Calculated properties

Q: What does AFQMC on cohesion (with the RPA's size correction) give for KPF6 (space group R-3, rhombohedral)?
A: The cohesive energy by AFQMC is 4.17 eV per atom and the share of the cohesive energy that comes from correlation is 33 %.